First-principles data

Q: What does HSE06 give for the Sc–Fe complex (ScGa–FeGa) in wurtzite gallium nitride (space group P63mc) (charge +1, spin 2, about C1 symmetry, nucleus: Ga with 4 N at 1.93 to 2.00 Å, 3.18 Å from the atom with the most spin) (remark: the isotropic part lacks core polarization)?
A: The smallest-magnitude principal value of the ⁶⁹Ga hyperfine tensor is 15.6 MHz, the gallium-69 hyperfine parameter along the principal axis of second-strongest coupling is 16.0 MHz and the gallium-69 hyperfine parameter along the principal axis of strongest coupling is 20.3 MHz.